We ran GGA-PBEsol on the (001) Pd2Au surface in Cmcm (7.9 Å film) and found that its calculated bandgap energy is 0.00 eV.

We ran HSE06@PBE on Mg2GeSiN4 in Pc and found that its calculated bandgap energy is 4.58 eV.

We ran GGA-PBE on the (100) surface of SrCaH4 in Pmn21 (3.7 Å film) and found that its calculated bandgap energy is 3.37 eV.

When ZrTiNbN3 in C2 is calculated with LDA (VWN), the calculated bandgap energy is 0.00 eV.